First-principles data

At the r2SCAN+SOC level, valence-band holes in monoclinic YO(OH) shows a Seebeck coefficient at 300 K (doping 1e+18 per cm³) of 607 μV/K, a Seebeck coefficient at 300 K (doping 1e+19 per cm³) of 410 μV/K, a Seebeck coefficient at 300 K (doping 1e+20 per cm³) of 218 μV/K and a Seebeck coefficient at 300 K (doping 1e+21 per cm³) of 61 μV/K.
According to r2SCAN+SOC, electrons in YCuSnSe2S (space group Cmcm) has a Seebeck coefficient at 300 K (doping 1e+18 per cm³) of -589 μV/K, a Seebeck coefficient at 300 K (doping 1e+19 per cm³) of -393 μV/K, a Seebeck coefficient at 300 K (doping 1e+20 per cm³) of -209 μV/K and a Seebeck coefficient at 300 K (doping 1e+21 per cm³) of -69 μV/K.
According to r2SCAN+SOC, electrons as charge carriers in CdCON$_2$H$_4$Cl$_2$ (space group P$\bar{1}$) has a Seebeck coefficient at 300 K (doping 1e+18 per cm³) of -429 μV/K, a Seebeck coefficient at 300 K (doping 1e+19 per cm³) of -236 μV/K, a Seebeck coefficient at 300 K (doping 1e+20 per cm³) of -83 μV/K and a Seebeck coefficient at 300 K (doping 1e+21 per cm³) of -15 μV/K.
At the HSE06+SOC level, valence-band holes in La$_2$HfO$_5$ (space group C2/c) shows a Seebeck coefficient at 300 K (doping 1e+18 per cm³) of 730 μV/K, a Seebeck coefficient at 300 K (doping 1e+19 per cm³) of 532 μV/K, a Seebeck coefficient at 300 K (doping 1e+20 per cm³) of 335 μV/K and a Seebeck coefficient at 300 K (doping 1e+21 per cm³) of 144 μV/K.